At the r²SCAN level, Ag1 Ca2 Pd2 (Immm, no. 71) shows an ε_2^inter(0.5 eV) of 24, an ε_2^inter(0.75 eV) of 33, an ε_2^inter(1 eV) of 23, an ε_2^inter(1.25 eV) of 15, an ε_2^inter(1.5 eV) of 12 and an ε_2^inter(2 eV) of 11.
According to r²SCAN, Ge2 Ru1 Sc6 (P-62m, no. 189) has an ε_2^inter(0.5 eV) of 36, an ε_2^inter(0.75 eV) of 45, an ε_2^inter(1 eV) of 36, an ε_2^inter(1.25 eV) of 34, an ε_2^inter(1.5 eV) of 21 and an ε_2^inter(2 eV) of 13.
At the r²SCAN level, Pd5 Zn3 (Cmmm, no. 65) shows an ε_2^inter(0.5 eV) of 52, an ε_2^inter(0.75 eV) of 33, an ε_2^inter(1 eV) of 25, an ε_2^inter(1.25 eV) of 26, an ε_2^inter(1.5 eV) of 25 and an ε_2^inter(2 eV) of 20.
According to r²SCAN, Cu4 Mg2 Sc1 Ti1 (P4/mmm, no. 123) has an ε_2^inter(0.5 eV) of 88, an ε_2^inter(0.75 eV) of 41, an ε_2^inter(1 eV) of 24, an ε_2^inter(1.25 eV) of 18, an ε_2^inter(1.5 eV) of 14 and an ε_2^inter(2 eV) of 12.